Compound	Symmetry	System	Theory	Net magnetic moment [μB per atom]
MnAg2I6	Fm-3m	-	PBEsol+SOC	0.4
NiCr2SrF8	Cmmm	-	r²SCAN	0.7
Mo2MnMgO8	P2	+0.5% (010) biaxial strain	mTASK	0.4
Au4CoY5	P4/mmm	-	r²SCAN	0.1
ScBi3Ru2O9	C2/m	-	PBEsol	0.1
Co4IrTa	F-43m	-	PBEsol+SOC	0.9
IrMg2O4	P2/m	-	optB88-vdW	0.1
Ga6NiEu	P4/mmm	-	LDA (VWN)	0.9
Ruddlesden–Popper Ru2Sr3O7	I4/mmm	-0.8% (001) biaxial strain	PBEsol	0.2
Rh2NpGe2	I4/mmm	uniaxially strained by +3% along [001]	PBEsol	0.8
RuMg6S6O2	I4/mmm	-	HSE03	0.1
RhNiCsCl6	P-31m	[11-20]–[1-100] shear strain: +3%	HSE06	0.2
BiPd6Eu	Cmmm	-	PBEsol	0.8
TiWCo2Si4	P2/m	-	mBEEF	0.1
FeCeSi	P4/nmm	+2.25% (001) biaxial strain	PBEsol	0.1
CrSb2O6	P42/mnm	-	HSE06	0.3
AgGdMg2	I4/mmm	pressure: 4.5 GPa	PBEsol+U+SOC	0.0
VTiS2Se2	P-6m2	-	r2SCAN+rVV10	0.2
L12 GaFe3	-	++− spin pattern	PBEsol	0.5
VTiNbS6	Cm	-2.25% uniaxial strain along [010]	r2SCAN+D3(BJ)	0.2
Cu3CoPd4O8	R-3m	-	r²SCAN	0.3
MgNi2O3	Cmmm	-	r²SCAN	0.2
β-MnO2	P42/mnm	+1.5% biaxial strain in (001), no Poisson relaxation	LDA	0.0
CoNiFe6	Cmmm	+6.75% shear strain between [010] and [100]	r²SCAN	2.3